Computed values

Compound	Case	Theory	Remark	Reaction energy before product desorption, relative to the separated reactants [eV]	Overall energy change of reaction from isolated reactants to isolated products [eV]
amorphous MoO3 with 4.1 OH/nm² (model of the native oxide on Mo)	reaction [C6H6N]* + MoO2Cl2 → Cl* + [C6H6N]MoO2Cl at a full inhibitor layer of aniline (bound by aniline + OH* → C6H6N* + H2O; 2.7 per nm²), surface cell area 1.46 nm²	r²SCAN+rVV10	not checked against measurements; one patch of a glass that a learned potential made	-0.53	0.43